the gas-phase reaction Si5H12 + H2O → Si(SiH3)3(OH) + SiH4
functional: transition-state theory on PBE0-D3(BJ)
remark: not checked against measurements; the barrier from the reactants' complex may be much higher
decadic logarithm of the rate per molecule (s⁻¹) at T = 200 °C with 100 Pa of the co-reactant: -15.5
decadic logarithm of the rate per molecule (s⁻¹) at T = 300 °C with 100 Pa of the co-reactant: -12.1
decadic logarithm of the rate per molecule (s⁻¹) at T = 400 °C with 100 Pa of the co-reactant: -9.6

gas-phase reaction Si2Cl6 + NH3 → Si(SiCl3)Cl2(NH2) + HCl
functional: transition-state theory on PBE0-D3(BJ)
remark: not checked against measurements; the barrier from the reactants' complex may be much higher
decadic logarithm of the rate per molecule (s⁻¹) at T = 200 °C with 100 Pa of the co-reactant: -1.2
decadic logarithm of the rate per molecule (s⁻¹) at T = 300 °C with 100 Pa of the co-reactant: -0.6
decadic logarithm of the rate per molecule (s⁻¹) at T = 400 °C with 100 Pa of the co-reactant: -0.1